{"compound": "Hf-Ni-Zn compound Hf2Ni9Zn", "space_group": "P4/mmm", "method": "DFT (r2SCAN)", "mean Bader basin volume (Hf) [Å³]": 11.9, "mean Bader basin volume (Ni) [Å³]": 12.3, "mean Bader basin volume (Zn) [Å³]": 10.6}
{"compound": "Yb2GeS4", "space_group": "P2_1/m", "method": "DFT (r2SCAN)", "mean Bader basin volume (Yb) [Å³]": 16.5, "mean Bader basin volume (Ge) [Å³]": 12.1, "mean Bader basin volume (S) [Å³]": 27.8}
{"compound": "BaBe2N2 (barium beryllium nitride)", "space_group": "I4/mcm", "method": "DFT (r2SCAN)", "mean Bader basin volume (Ba) [Å³]": 24.4, "mean Bader basin volume (Be) [Å³]": 1.8, "mean Bader basin volume (N) [Å³]": 19.6}
{"compound": "Ra4PbSe5", "space_group": "I4", "method": "r²SCAN+rVV10", "mean Bader basin volume (Ra) [Å³]": 33.0, "mean Bader basin volume (Pb) [Å³]": 30.2, "mean Bader basin volume (Se) [Å³]": 42.8}
{"compound": "Na2Cr3Cl8 (sodium chromium chloride)", "space_group": "C2/m", "method": "r²SCAN+U+rVV10", "mean Bader basin volume (Na) [Å³]": 9.7, "mean Bader basin volume (Cr) [Å³]": 11.7, "mean Bader basin volume (Cl) [Å³]": 30.4}
{"compound": "SrSc2S3 (strontium scandium sulfide)", "space_group": "P-3m1", "method": "DFT (r2SCAN)", "mean Bader basin volume (Sr) [Å³]": 17.8, "mean Bader basin volume (Sc) [Å³]": 11.1, "mean Bader basin volume (S) [Å³]": 27.4}
{"compound": "Ca-Pt-Cu-Ga compound Ca2Pt4CuGa3", "space_group": "P-4m2", "method": "DFT (r2SCAN)", "mean Bader basin volume (Ca) [Å³]": 13.3, "mean Bader basin volume (Pt) [Å³]": 24.6, "mean Bader basin volume (Cu) [Å³]": 13.8, "mean Bader basin volume (Ga) [Å³]": 14.4}
{"compound": "Cs2ZrAg2Po4", "space_group": "C222", "method": "r²SCAN+rVV10", "mean Bader basin volume (Cs) [Å³]": 39.6, "mean Bader basin volume (Zr) [Å³]": 18.0, "mean Bader basin volume (Ag) [Å³]": 26.0, "mean Bader basin volume (Po) [Å³]": 48.7}
{"compound": "La3IrIn3Ge2 (lanthanum iridium indium germanide)", "space_group": "P-62m", "method": "DFT (r2SCAN)", "mean Bader basin volume (La) [Å³]": 23.3, "mean Bader basin volume (Ir) [Å³]": 26.5, "mean Bader basin volume (In) [Å³]": 22.7, "mean Bader basin volume (Ge) [Å³]": 28.5}
{"compound": "CuIn4SbS8", "space_group": "R3m", "method": "DFT (r2SCAN)", "mean Bader basin volume (Cu) [Å³]": 15.6, "mean Bader basin volume (In) [Å³]": 16.2, "mean Bader basin volume (Sb) [Å³]": 19.3, "mean Bader basin volume (S) [Å³]": 27.1}
{"compound": "dicalcium manganate (Ca2MnO4)", "space_group": "I4/mmm", "method": "r²SCAN+U", "mean Bader basin volume (Ca) [Å³]": 11.5, "mean Bader basin volume (Mn) [Å³]": 6.2, "mean Bader basin volume (O) [Å³]": 12.8}
{"compound": "V-Ir-Ga compound VIrGa", "space_group": "P-62m", "method": "DFT (r2SCAN)", "mean Bader basin volume (V) [Å³]": 10.0, "mean Bader basin volume (Ir) [Å³]": 19.8, "mean Bader basin volume (Ga) [Å³]": 12.5}